Simulation summary

At the DFT (LDA) level, Sr2ZnTe2F2 (space group P-4m2) shows a mean electronic relative permittivity of 6.062, a long-wavelength refractive index (mean over directions) of 2.462, a birefringence (extraordinary less ordinary index) of -0.406 and a lowest optical phonon at the zone centre (negative if imaginary) of 63.95 cm⁻¹.
According to DFT-PBEsol, ordered AlP0.8Sb0.2 (space group No. 119) (remark: doubtful) has a mean electronic relative permittivity of 9.154, a mean lattice thermal conductivity at 300 K of 26.08 W/(m K), a lattice thermal conductivity across the c axis at 300 K of 32.91 W/(m K), a mean lattice thermal conductivity at 300 K with a single isotope of each element of 26.27 W/(m K) and a long-wavelength refractive index (mean over directions) of 3.026.
According to r2SCAN+D3(BJ), Li2BeGeSe4 (space group No. 82) (on the lattice of Li2BeSiSe4) has a mean electronic relative permittivity of 5.526, a long-wavelength refractive index (mean over directions) of 2.351 and a birefringence (extraordinary less ordinary index) of 0.080.
According to r2SCAN+D3(BJ)-ATM, Y2Ge2O7 (space group P21/m) has a mean electronic relative permittivity of 3.375 and a long-wavelength refractive index (mean over directions) of 1.837. In the lab, Y2Ge2O7 (P41212) shows a refractive index of 1.84.